First-principles data

r²SCAN+U gives NaMnO2 (Pmmn) an energy above hull (E$_{hull}$) of the Na-free host framework of 193 meV/atom.

DFT-r2SCAN gives CaIrO3-type sodium nickel fluoride (element: Na) an energy above hull (E$_{hull}$) of the Na-free host framework of 80 meV/atom.